Calculated properties

hydroxylated (0001) slab of hexagonal La2O3 (OH coverage: 10.0 nm⁻²), surface O atom (bonded to 3 La, and to Mo of the adsorbate; 0.3 Å below the adsorbate-free surface's top heavy atom) beside intact adsorbed MoF6, surface concentration Γ = 0.83 nm⁻² by r²SCAN on r²SCAN+rVV10 geometries (remark: one of several forms of this termination; the surface is metastable, as it has a lower form; a bond of the surface opens) => ground-state partial charge on O from Bader analysis -0.98 e
alpha-Al2O3 in R-3c, Cl on O's site next to Y on Al's site, charge +1 by r2SCAN => Q_O (Bader, single atom at r = 2.1 Å from the defect centre) -1.59 e, O Bader charge averaged over 2 atoms located 2.2 Å from the center of the defect -1.60 e, Q_O (Bader, single atom at r = 2.3 Å from the defect centre) -1.63 e, Al Bader charge averaged over 2 atoms located 2.5 Å from the center of the defect 2.50 e, Q_O (Bader, single atom at r = 2.7 Å from the defect centre) -1.67 e, Q_O (Bader, single atom at r = 3.1 Å from the defect centre) -1.58 e
hydroxylated m-HfO2(-111) slab with 2.3 singly coordinated and 2.3 bridge-bonded OH groups per nm² of surface, surface O atom (bonded to H and Hf, and to Al of the adsorbate; 0.1 Å above the adsorbate-free surface's top heavy atom) beside the adsorbed product of the step O-H* + AlMe3 → O-AlMe2* + CH4, surface concentration Γ = 0.76 nm⁻² by r²SCAN on r²SCAN+rVV10 geometries (remark: the product may have lower forms) => ground-state partial charge on O from Bader analysis -1.41 e, q_Bader(O) with the core hole (hole charge included) -0.92 e
HfZrO4 in Pc, Ta on Hf's site next to a vacancy of Zr, polar orthorhombic phase, Hf and Zr in alternate (001) planes, charge -3, atom: O with 1 Ta at 1.83 Å and 1 Hf at 2.09 Å, 1.8 Å from the defect by r2SCAN => ground-state q_Bader(O) -1.15 e, O Bader charge variation ΔQ with respect to the perfect lattice 0.17 e
bare Ge(100), with buckled dimers (p(2×2)), O atom (bonded to H and C) of intact adsorbed EtCOOH, coverage 0.78 per nm² by r²SCAN on r²SCAN+rVV10 geometries => ground-state partial charge on O from Bader analysis -1.22 e
pristine InP (110) facet, O atom (bonded to H and O) of intact adsorbed H2O2, surface concentration Γ = 0.68 nm⁻² by r²SCAN on r²SCAN+rVV10 geometries (remark: at best metastable, as a reacted form is lower) => ground-state partial charge on O from Bader analysis -0.58 e
magnesium oxide, boron substituting for magnesium complexed with gallium substituting for magnesium, net charge +2 e by r2SCAN => O Bader charge averaged over 2 atoms located 1.6 Å from the center of the defect -1.55 e, Q_O (Bader, single atom at r = 1.9 Å from the defect centre) -1.67 e, Q_O (Bader, single atom at r = 2.6 Å from the defect centre) -1.59 e, O Bader charge averaged over 3 atoms located 2.7 Å from the center of the defect -1.66 e, Q_O (Bader, single atom at r = 3.0 Å from the defect centre) -1.59 e, Mg Bader charge averaged over 2 atoms located 3.6 Å from the center of the defect 1.67 e
bixbyite yttrium oxide, fluorine substituting for oxygen complexed with hafnium substituting for yttrium, charge 0, on the Y site with 6 O at 2.25 to 2.33 Å, atom: O with 1 Hf at 2.07 Å and 3 Y at 2.33 to 2.40 Å, 2.1 Å from the defect by r2SCAN => ground-state q_Bader(O) -1.45 e, O Bader charge variation ΔQ with respect to the perfect lattice 0.02 e